Formula & Case & Functional & Remark & Result \\
\hline
an isolated pair of neutral Ar and La atoms & lowest electronic state found, relative to the separate atoms & scalar-relativistic MP2 & not checked against measurements & interaction energy at a separation of 0.4 Å 3199.5 eV; interaction energy at a separation of 0.45 Å 2333.8 eV; interaction energy at a separation of 0.5 Å 1742.7 eV; interaction energy at a separation of 0.6 Å 995.0 eV; interaction energy at a separation of 0.7 Å 603.1 eV; interaction energy at a separation of 0.8 Å 390.4 eV \\
amorphous In-Ga-Zn oxide (In:Ga:Zn = 4:2:3) & O atom (bonded to 1 In and 2 Ga at 1.84 to 2.33 Å), defect-free, quenched sample 1 & r2SCAN & such values missed their lab check; a learned potential made the glass & ¹⁷O NMR quadrupolar coupling parameter C_Q 5.55 MHz; asymmetry parameter of the nuclear quadrupole interaction 0.48 \\
CH$_3$CH$_2$C(O)CHCCHCHCH* + O* → CH$_3$CHC(O)CHCCHCHCH* + OH* on Ru(0001) & - & optB88-vdW//rev-vdW-DF2 & not checked against measurements & reaction energy with each species adsorbed separately 0.19 eV \\
Si0.5Ge0.5(100), with OH on each dimer's Si and H on its Ge, on alternate sides of the row, after replacing 3.3 OH per nm² by Cl & removal of one surface atom as SiCl(g), simulation cell with a 1.23 nm² cross-section parallel to the surface & RPBE//r2SCAN+rVV10 & not checked against measurements; an upper bound; one random arrangement of the alloy & energy required for removal at the least strongly held site found, any ligands being taken from the surface 4.53 eV \\
amorphous phase of In-Ga-Zn-O with 1:1:4 cation stoichiometry & In atom (bonded to 5 O; 3.83 Å from the defect) at an O vacancy (charge 0; the missing O was bonded to 1 In, 1 Ga and 1 Zn; nearest metals Ga at 1.4 Å, In at 1.8 Å, Zn at 2.5 Å, In at 3.5 Å and In at 3.5 Å) & HSE06 on r2SCAN geometries & such values missed their lab check, which had only other elements; a learned potential made the glass & quadrupole coupling constant C_Q of ¹¹⁵In -139 MHz \\
the reaction H2O* → OH* + H* on Si-terminated NiSi2(111) & - & RPBE//rev-vdW-DF2 & not checked against measurements & reaction energy with each species adsorbed separately -1.13 eV \\
amorphous Al2O3 with 7.2 OH per nm², carrying the product of MoF6 → MoF5* + F* (with one of the surface's O pulled off it and onto the Mo in the product's settled form, so that the unit has no bond to the surface) & reaction MoOF5* + H2 → MoHOF4* + HF, 1.11 nm² supercell, gas pressure 10 Pa & transition-state theory on optB88-vdW//r2SCAN+rVV10 & not checked against measurements; one patch of a glass that a learned potential made; the precursor's own reaction is doubtful; the slab has a lower form & Arrhenius activation energy referenced to the adsorbed state at 250 °C 1.69 eV; lg(k/s⁻¹) for the reaction starting from the adsorbed state, 250 °C -5.4; log10 of the reverse rate constant in s⁻¹ at 250 °C 4.1; E$_a$ for desorption of the gaseous product (Arrhenius, 250 °C) 0.52 eV; lg(k$_{des}$/s⁻¹) for gaseous product desorption, T = 250 °C 10.8; log10 of the reactive sticking coefficient at 250 °C -18.7 \\
single gas-phase pair of neutral V and Cd atoms & different orbitals for different spins, lowest state found & scalar-relativistic r2SCAN & - & ⟨S²⟩ at 0.6 Å 0.77; ⟨S²⟩ at 0.7 Å 3.77; ⟨S²⟩ at 0.8 Å 3.78; ⟨S²⟩ at 0.9 Å 3.78; ⟨S²⟩ at 1 Å 3.78; ⟨S²⟩ at 1.1 Å 3.78 \\
F at the asymmetric 35.4° grain boundary (1 -4 1)/(-11 -4 5) (Σ27) in L12 Al3Sc & lowest-energy solute arrangement identified, 1.88 per nm² & RPBE & not checked against measurements; the solute changed the boundary's structure & ⟨E$_{seg}$⟩ per solute atom (from its most stable bulk Al$_3$Sc site, negative if bound) -1.87 eV \\
gaseous MoF5(NHMe) & name: pentafluoro(methylamido)molybdenum & ωB97X-D3(BJ) & - & shortest distance from the central molybdenum atom to a ligand fluorine atom 1.833 angstrom; maximum Mo–F distance (central atom to ligand) 1.848 angstrom; Mo–N interatomic distance 1.902 angstrom; smallest angle between two Mo–F bonds at the same Mo atom 84 degrees; largest ∠F–Mo–F 166 degrees; θ$_{min}$(F–Mo–N) 81 degrees \\
gaseous SnCl3(OAc)⁺ & doublet, rearranged, cation of: (acetato)trichlorotin & ωB97X-D3(BJ) & - & closest Sn-Cl distance 2.234 angstrom; closest Sn-O distance 2.103 angstrom \\
bare Mo(110) & Ti atom (bonded to 4 N, and to Mo of the surface) of intact adsorbed Ti(NMe2)4, coverage 0.89 per nm² & r2SCAN ΔSCF on r2SCAN+rVV10 geometries & its lab check passed, but had no case like this; its calibration, in a metal, may not carry over; less sure for a transition metal in a compound & titanium 2p3/2 electron binding energy below the Fermi level after calibration against a single experimental peak 454.79 eV \\